{"formula": "gunningite (ZnSO4·H2O)", "case": "(010)-oriented surface, outermost layer a half layer of Zn, subsurface 2 O", "xc": "DFT (r2SCAN)", "surface energy σ [J/m2]": 0.6}
{"formula": "C38-type AlMnGe", "case": "(001)-oriented surface, outermost layer Al, subsurface Ge", "xc": "DFT (r2SCAN)", "surface energy σ [J/m2]": 1.3}
{"formula": "Zn2HgMg2Se5", "sg": "I-4m2", "case": "(100)-oriented surface, outermost layer Zn2HgMg2Se5, subsurface Zn2HgMg2Se5", "xc": "r²SCAN+rVV10", "surface energy σ [J/m2]": 0.5}
{"formula": "calcite-type GaBO3", "case": "(10-11)-oriented surface, outermost layer a half layer of BO, subsurface O", "xc": "DFT (r2SCAN)", "surface energy σ [J/m2]": 1.4}